Calculated properties

crystal & symmetry & system & method & result \\
\hline
Nb2S3Te & P3m1 & neutral Te-on-S antisite (site 3 of 3), 24-atom cell & optB88-vdW & electronic density of states near the Fermi level (within about 0.4 eV) 0.705 states/eV per atom \\
monoclinic titanium trialuminide & C2/m & - & DFT-PBEsol & electronic density of states near the Fermi level (within about 0.4 eV) 0.352 states/eV per atom \\
rhombohedral TiHfCN & R3m & Zr-on-Hf substitution (Zr_Hf), 1-in-7 replacement & DFT (r2SCAN) & electronic density of states near the Fermi level (within about 0.4 eV) 0.284 states/eV per atom \\
BaPtSb & P-6m2 & neutral Sb interstitial, 24-atom cell & LAK & electronic density of states near the Fermi level (within about 0.4 eV) 0.385 states/eV per atom \\
tetragonal Fe3RuZn2Ge2 & I4mm & - & DFT (LDA) & electronic density of states near the Fermi level (within about 0.4 eV) 0.997 states/eV per atom; degree of spin polarisation around E_F -47.94 %; highest spin moment of any atom 1.650 Bohr magnetons \\
tetragonal PtNiCuAl3 & P4mm & - & DFT-PBEsol & electronic density of states near the Fermi level (within about 0.4 eV) 0.304 states/eV per atom \\
orthorhombic La2Al3In & Pmm2 & Ge-on-Al substitution (Ge_Al) (next to 3 Al), 1-in-12 replacement & DFT (r2SCAN) & electronic density of states near the Fermi level (within about 0.4 eV) 0.516 states/eV per atom \\
tetragonal TiNbW2Al12 & I4/mmm & neutral vacant Al site (Va_Al) (next to 8 Al, 1 Nb, 1 Ti and 2 W), 32-atom simulation cell & DFT-PBE & electronic density of states near the Fermi level (within about 0.4 eV) 0.314 states/eV per atom \\
trigonal TaWMoP3 & P3m1 & neutral Ta self-interstitial (Ta_i), 24-atom simulation cell & SCAN & electronic density of states near the Fermi level (within about 0.4 eV) 0.426 states/eV per atom \\
Ca2CuAl7 & Cmm2 & - & DFT-PBEsol & electronic density of states near the Fermi level (within about 0.4 eV) 0.272 states/eV per atom \\
rhombohedral GeSi3 & R-3 & Sb-on-Ge substitution (Sb_Ge), 1-in-8 replacement & DFT-PBEsol & electronic density of states near the Fermi level (within about 0.4 eV) 0.200 states/eV per atom \\
rock salt hafnium nitride & - & neutral interstitial C atom (C_i), 32-atom simulation cell & DFT-PBEsol & electronic density of states near the Fermi level (within about 0.4 eV) 0.255 states/eV per atom \\